Task: estimate the r2SCAN + transition-state theory with a kT/h prefactor result for the oxygen monovacancy in the near-interface region of HfO2/SiO2 on (001) Si0.75Ge0.25 under Si-matched in-plane strain (0.3 Å into the Si0.75Ge0.25 from interface 1, the upper (001) face of Si0.75Ge0.25 against SiO2, total charge 0, reaction: Si-Si + NH3 → Si-NH2 + H-Si) (remark: one path at one site in one model; not checked against measurements).
Answer: log10 of the ZPE-corrected forward rate constant in s⁻¹ at 125 °C -32.1, log10 of the ZPE-corrected forward rate constant in s⁻¹ at 400 °C -13.5, log10 of the ZPE-corrected reverse rate constant in s⁻¹ at 125 °C -3.4 and log10 of the ZPE-corrected reverse rate constant in s⁻¹ at 400 °C 3.5

Q: What does RPBE//rev-vdW-DF2 give for the reaction TiCpCl* → TiCl* + (Cp)* on Si-terminated C49-TiSi2(021) (axes a < c < b) (remark: the surface itself rearranges; the barrier may be far too high, as the path may not begin at the reactant's lowest pose; DFT didn't follow the whole path)?
A: The ETS − EIS, with the adsorbed reactant as initial state is 1.04 eV.

Q: What does DFT-LDA give for rutile TiO2 with 1 Ti replaced by Sc and 1 O by Cl in a supercell of 8 formula units (stress-free Cm structure, most stable atomic arrangement found, ideal rutile cell setting (a ≤ b)) (remark: the same calculation in PBEsol on the r2SCAN+rVV10 structure missed its lab check)?
A: The electronic contribution to the permittivity along a is 6.58, the high-frequency dielectric constant along b is 6.51 and the high-frequency dielectric constant along c is 7.43.

Q: What does ωB97M-V//PBE0-D3(BJ) give for the gas-phase reaction AlH2(SiMe3) → AlH + SiHMe3 (remark: not checked against measurements)?
A: The enthalpy of activation at 298 K (one step) is 155.2 kJ/mol, the Gibbs free energy of activation at 298 K and 1 bar (one step) is 161 kJ/mol, the Gibbs free energy of activation at 500 K and 1 bar (one step) is 164 kJ/mol and the Gibbs free energy of activation at 700 K and 1 bar (one step) is 169 kJ/mol.